Within r²SCAN+rVV10, the GeSe(100) [Pnma]/Th₃N₄(0001) [R3̄m] interface is found to have a W_sep of 0.735 J/m², a closest atomic contact across the interface of 1.91 angstrom and an interfacial dipole of 0.605 eV.